2H-WSe2 [P63/mmc], Mo on W's site next to P on Se's site, 2H polytype, at the measured lattice, charge -1, Cs symmetry, local vibrational mode: the 4th highest of 4, mostly of atoms other than the defect's P by DFT (r2SCAN) (remark: may lie within the host's longitudinal optical band) -> mode KE fraction on one Mo (2.44 Å from defect P) 0.42, fractional contribution of a nearby selenium atom to the kinetic energy of the mode (greater of 2 such contributions) 0.13, proportion of the vibrational mode's kinetic energy localised on the phosphorus of the defect 0.06, mode kinetic energy fraction on the smaller contributor of 2 nearby Se atoms 0.06
a-In–Ga–Zn–O with cation ratio In:Ga:Zn = 1:2:1, O atom (bonded to 1 In and 2 Ga; 3.16 Å from the defect) at interstitial H (charge +1; as a hydroxyl; nearest metals Ga at 2.4 Å, Ga at 2.8 Å, Ga at 2.8 Å, Zn at 2.8 Å and Ga at 2.9 Å) by LAK on r2SCAN geometries (remark: such values missed their lab check; a learned potential made the glass; includes a lasting rearrangement of the glass) -> oxygen-17 quadrupolar coupling C_Q 5.48 MHz
transition state in the aqueous oxidation of the Ge-Ge bond of Ge(GeH3)2(OH)-GeH3 (a cluster model of germanium) by H2O2, 3 further explicit waters, etchant at 1 mol/L, one-step oxidation; at this point: 2 Ge-O bonds form, Ge-Ge breaks and O-O breaks by ωB97M-V/SMD//B3LYP-D4 -> Wiberg bond index (WBI) for the Ge-Ge bond to the departing group 0.75, intrinsic atomic orbital (IAO) charge on the Ge center 0.56 e, IAO partial charge of the leaving germanium atom 0.27 e, Ge-O WBO (bond being formed) 0.38
intermediate of the gas-phase ligand exchange TaCp(CO)4 + AlH3 → TaH(CO)4 + AlH2Cp, spin multiplicity 1, containing both the breaking and the forming bonds by ωB97M-V//ωB97X-D3(BJ) (remark: not checked against measurements) -> enthalpy at 298 K with respect to the infinitely separated reactants 39.6 kJ/mol
HfN [Fm-3m, no. 225], self-supporting film (orientation (111), thickness 0.39 nm), 3-layer slab, Hf-terminated on both sides by DFT (r2SCAN) (remark: this method missed its lab check on elements' work functions; magnetic here, unlike the bulk, perhaps spuriously) -> WF 4.67 eV
the gas-phase abstraction Cu(P(CH3)3)(acac) + H → Cu(P(CH2)(CH3)2)(acac) + H2, acac: acetylacetonate by r2SCAN-D4//ωB97X-D3(BJ) (remark: the same calculation in ωB97M-V missed its lab check on transition metals' reaction enthalpies) -> ΔH$_{rxn}$ at 298 K -41.1 kJ/mol
C [Fd-3m, no. 227], substitutional Mg impurity adjacent to a substitutional B impurity, charge 0, spin 1/2, about Cs symmetry, nucleus: C with 4 C at 1.53 to 1.55 Å, 2.33 Å from the atom with the most spin by hybrid DFT (HSE06) -> A$_{iso}$(¹³C) 28.0 MHz, axial component b of the carbon-13 hyperfine tensor (A∥ = a + 2b) 5.07 MHz, integrated spin magnetization in the atom's Voronoi volume 0.037 electrons, N$_{s}$↑ − N$_{s}$↓ in the atom's PAW sphere 0.005 electrons, p-projected spin magnetization within the atom's PAW sphere 0.025 electrons
gallium zinc oxide (amorphous, 1 Ga per 5 Zn), Ga atom (bonded to 5 O; to 4 O without the defect; 3.79 Å from the defect) at an O vacancy (charge 0; the missing O was bonded to 1 Ga and 3 Zn; nearest metals Zn at 1.6 Å, Ga at 1.6 Å, Zn at 2.4 Å, Zn at 2.4 Å and Ga at 3.2 Å) by HSE06 on r2SCAN geometries (remark: such values missed their lab check; a learned potential made the glass) -> ⁷¹Ga quadrupole coupling constant (C_Q) 8.0 MHz
Ir(Me-amd)(CO)$_{2}$* → Ir(CH$_{3}$NC(CH$_{3}$)NCH$_{2}$)(CO)$_{2}$* + H* over Ir(111) at 7.4 preadsorbed Si per nm², 1.61 nm² cell, Me-amd: N,N'-dimethylacetamidinate by r2SCAN+rVV10//rev-vdW-DF2 (remark: the same calculation in rev-vdW-DF2 missed its lab check on clean surfaces' barriers; the surface itself rearranges; it binds differently on the clean surface) -> ΔE$_{TS}$ relative to the clean surface (gas-phase reference for both) 1.05 eV
VC [Fm-3m], in tension along [111], other stresses relaxed by DFT (r2SCAN) (remark: run without spin, though a magnetic state lies lower at the highest stress; past the first instability in r2SCAN) -> minimum eigenvalue of the acoustic tensor at 10% tensile strain 127.8 GPa, minimum eigenvalue of the acoustic tensor at 17.5% tensile strain 26.7 GPa, minimum eigenvalue of the acoustic tensor at 27.5% tensile strain -37.5 GPa
adsorbate-free β-Ga$_{2}$O$_{3}$(010), C atom (in C2H5; bonded to 2 H and C, and to Ga of the surface) of reacted GaEt3 (split into C4H10Ga (on O) and C2H5 (on Ga)), coverage = 0.73/nm2 by r2SCAN ΔSCF on r2SCAN+rVV10 geometries (remark: its lab check passed, but had no case like this; the surface is metastable, as it has a lower form; other products may be lower) -> C 1s core-level binding energy (CLBE, from the surface's pre-adsorption vacuum level, aligned to one measured peak) 289.39 eV
(0001)-oriented wurtzite-phase ZnO, surface-hydroxylated to 5.6 bridging OH groups/nm², surface Zn atom (bonded to 4 O; 1.2 Å below the adsorbate-free surface's top heavy atom; one of 4 alike) beside reacted Si2Cl6 (split into Cl5Si2 (on O) and Cl (on Zn)), coverage = 0.92/nm2 by r2SCAN ΔSCF on r2SCAN+rVV10 geometries (remark: its lab check passed, but had no case like this; the slab has an unscreened polarization field; other products may be lower) -> ΔBE_final(Zn 2p3/2) vs. substrate peak 0.16 eV